Calculations on the reaction CH3OH* → CH3* + OH* on Ir(211) precovered with 1.6 (MeCp) per nm² (in-plane cell area 1.82 nm²) with rev-vdW-DF2 (remark: this method missed its lab check on clean surfaces' barriers; a lower path, on which other bonds change too, may exist; the clean surface's cell may differ in width) yield an energy of the transition state less that on the clean surface, both relative to the gas of 0.11 eV.

Calculations on the reaction Al(CH3)2Cl* → Al(CH3)2* + Cl* on Al/Ni-terminated NiAl(110) precovered with 1.2 iPr-dad per nm² (1.64 nm² cell, iPr-dad: 1,4-diisopropyl-1,4-diazabutadiene) with rev-vdW-DF2 (remark: this method missed its lab check on clean surfaces' barriers; the saddle has no imaginary mode on a rigid slab; the clean surface's cell may differ in width) yield an energy of the transition state less that on the clean surface, both relative to the gas of -0.26 eV.

Calculations on *Al(C$_2$H$_5$)$_3$ decomposition to *Al(C$_2$H$_5$)$_2$ + *C$_2$H$_5$ over the Al-terminated (100) facet of RuAl already covered by 5.6 Cl adatoms per nm² (in-plane cell area 1.07 nm²) with RPBE//rev-vdW-DF2 (remark: the search may have missed a lower arrangement of the layer; it binds differently on the clean surface) yield an energy of the transition state less that on the clean surface, both relative to the gas of -0.32 eV.

Calculations on the reaction Mo(C6H6)(CO)3* → Mo(cyclo[CCHCHCHCHCH])(CO)3* + H* on Mo(110) precovered with 1.7 C6H6 per nm² (1.75 nm² cell) with optB88-vdW//rev-vdW-DF2 (remark: the same calculation in rev-vdW-DF2 missed its lab check on clean surfaces' barriers; the barrier may be too high, as the path starts above the reactants' lowest state; the clean surface's value is doubtful; it binds differently on the clean surface) yield an energy of the transition state less that on the clean surface, both relative to the gas of 0.85 eV.

Calculations on the reaction Ni(PF3)4* → Ni(PF3)3* + PF3* on Ni/Si-terminated NiSi(111) precovered with 2.6 Si per nm² (1.54 nm² cell) with optB88-vdW//rev-vdW-DF2 (remark: the same calculation in rev-vdW-DF2 missed its lab check on clean surfaces' barriers; the clean surface was searched harder than the layer; it binds differently on the clean surface) yield an energy of the transition state less that on the clean surface, both relative to the gas of -0.01 eV.

With RPBE//rev-vdW-DF2, we obtain for the reaction N2H4* → 2 NH2* on Ru(0001) precovered with 1.3 dmpd per nm² (1.59 nm² cell, dmpd: 2,4-dimethylpentadienyl) (remark: the clean surface's cell may differ in width) an energy of the transition state less that on the clean surface, both relative to the gas of 0.32 eV.

With RPBE//rev-vdW-DF2, we obtain for the reaction Rh(EtCp)(cod)* → Rh(cyclo[C(CHCH3)CHCHCHCH])(cod)* + H* on Rh(111) precovered with 10.2 H per nm² (1.57 nm² cell, cod: 1,5-cyclooctadiene) an energy of the transition state less that on the clean surface, both relative to the gas of 0.30 eV.

Calculations on SiH$_2$Cl$_2$(ads) → SiHCl$_2$(ads) + H(ads) on Si-terminated PtSi(011), axes b < a < c, at an Cl precoverage of 6.3 nm⁻² (in-plane cell area 1.58 nm²) with RPBE//rev-vdW-DF2 (remark: the surface itself rearranges; it binds differently on the clean surface) yield an energy of the transition state less that on the clean surface, both relative to the gas of 1.45 eV.

Calculations on the reaction AlH(CH3)2* → AlH(CH3)* + CH3* on Al/Sc-terminated Al3Sc(111) precovered with 2.5 (MeCp) per nm² (in-plane cell area 2.03 nm²) with RPBE//rev-vdW-DF2 (remark: the surface itself rearranges; may include a further rebuilding of the surface; the clean surface's cell may differ in width) yield an energy of the transition state less that on the clean surface, both relative to the gas of 1.04 eV.

Calculations on SiH$_3$N(CH$_3$)$_2$(ads) → SiH$_2$N(CH$_3$)$_2$(ads) + H(ads) on Si-terminated CoSi$_2$(111), iPr-amd-precovered at 1.3 nm⁻² (1.49 nm² cell, iPr-amd: N,N'-diisopropylacetamidinate) with rev-vdW-DF2 (remark: this method missed its lab check on clean surfaces' barriers; the clean surface was searched harder than the layer; the clean surface's cell may differ in width; the clean surface's value is doubtful) yield an energy of the transition state less that on the clean surface, both relative to the gas of 0.79 eV.

Calculations on the reaction Cu(Me-amd)* → Cu* + Me-amd* on Al-terminated θ-CuAl2(001) precovered with 15.7 Al per nm² (1.46 nm² cell, Me-amd: N,N'-dimethylacetamidinate) with optB88-vdW//rev-vdW-DF2 (remark: the same calculation in rev-vdW-DF2 missed its lab check on clean surfaces' barriers; the clean surface was searched harder than the layer; the clean surface's value is doubtful) yield an energy of the transition state less that on the clean surface, both relative to the gas of -0.14 eV.

Calculations on SiH$_3$Cl(ad) → SiH$_3$(ad) + Cl(ad) on Co/Si-terminated CoSi(100) precovered with 13.7 × 10¹⁴ Si atoms/cm² (in-plane cell area 1.17 nm²) with r²SCAN+rVV10//rev-vdW-DF2 (remark: the same calculation in rev-vdW-DF2 missed its lab check on clean surfaces' barriers; the slab's lower magnetic state isn't used; it binds differently on the clean surface) yield an energy of the transition state less that on the clean surface, both relative to the gas of 1.72 eV.

With RPBE//rev-vdW-DF2, we obtain for the elementary step Si$_2$H$_6$* → 2 SiH$_3$* on a Mo$_3$Si(110) slab with Si termination and 3.7 PF$_3$/nm² precoverage (in-plane cell area 1.35 nm²) (remark: the layer rearranges into a higher form than its reference, and a lower one may exist; the saddle is mainly another motion than the bond's breaking; the clean surface's value is doubtful) an energy of the transition state less that on the clean surface, both relative to the gas of 1.28 eV.

Calculations on SiHCl$_3$(ads) → SiCl$_3$(ads) + H(ads) on Si-terminated RhSi(011), MnP structure with axes b < a < c, at an Cl precoverage of 7.6 nm⁻² (in-plane cell area 1.58 nm²) with rev-vdW-DF2 (remark: this method missed its lab check on clean surfaces' barriers; the layer rearranges into a higher form than its reference, and a lower one may exist; it binds differently on the clean surface) yield an energy of the transition state less that on the clean surface, both relative to the gas of 1.10 eV.

With optB88-vdW//rev-vdW-DF2, we obtain for the reaction SiH3N(CH3)2* → N(CH3)2* + SiH3* on Si-terminated tetragonal MoSi2(112) precovered with 1.8 C6H6 per nm² (1.65 nm² cell) (remark: the same calculation in rev-vdW-DF2 missed its lab check on clean surfaces' barriers; the barrier may be too high, as the path starts above the reactants' lowest state; the surface itself rearranges; the clean surface's cell may differ in width) an energy of the transition state less that on the clean surface, both relative to the gas of 1.12 eV.

Calculations on the reaction Ni(CH2CHCH2)2* → Ni(CH2CHCH2)(CH2CHCH)* + H* on Ni-terminated δ-Ni2Si(100) (axes b < a < c) precovered with 2.9 N(CH3)2 per nm² (1.05 nm² cell) with r²SCAN+rVV10//rev-vdW-DF2 (remark: the same calculation in rev-vdW-DF2 missed its lab check on clean surfaces' barriers; the layer rearranges into a higher form than its reference, and a lower one may exist; it binds differently on the clean surface) yield an energy of the transition state less that on the clean surface, both relative to the gas of 1.46 eV.